## nickel monoaluminide (NiAl) [Pm3̄m, cubic], unsupported 1.07-nm-thick nanosheet with (111) faces, made, 13 atomic layers, Al-terminated on both sides, ordered Cl adlayer of 7.1 atoms/nm² on the top surface
r2SCAN results
remark: not checked against measurements
energy of adsorption per chlorine atom from 1/2 Cl₂, negative when bound, neglecting zero-point vibrations: -2.47 eV

## Cu [Fm-3m], free-standing 0.76 nm thick (110) film, 6 atomic layers, with 5.5 Cl atoms/nm² adsorbed in an ordered layer on the top face
r2SCAN results
remark: not checked against measurements
energy of adsorption per chlorine atom from 1/2 Cl₂, negative when bound, neglecting zero-point vibrations: -2.42 eV